SevenNet-l3i5 (machine-learned potential) gives AuSb (Pnma, No. 62) a formation energy from the elements of -0.05 eV per atom.

DFT-HSE06 predicts that the (001) surface of Ba2Sr2Zn (I4/mmm) (13.4 Å film) has a calculated electronic band gap of 0.00 eV.

MACE-MPA-0+D3(BJ) (machine-learned potential) gives neutral $\mathrm{Cu_{i}}$ in PbCdBr$_{2}$I$_{2}$ (C2/m, No. 12) (36 atoms per supercell, pure elements as reference) an energy of formation of 1.14 eV.

DFT-PBEsol predicts that Cu substituting for Ag (site 1 of 2) in CoAg (P3m1) (1 in 18) has an electronic density of states near the Fermi level (within about 0.4 eV) of 0.702 states/eV per atom, a near-E$_{F}$ spin polarization of -55.84 %, a total magnetization of the cell of 30.52 Bohr magnetons and a maximum site-projected spin moment of 1.775 Bohr magnetons.